1. breyite (CaSiO$_{3}$) [P$\bar{1}$, no. 2], H$_\text{O}$ (site 1 of 9), substituted fraction x = 1/36: r2SCAN (remark: doubtful: it includes the strain energy of another functional's geometry) ΔE$_{sub}$ 7.83 eV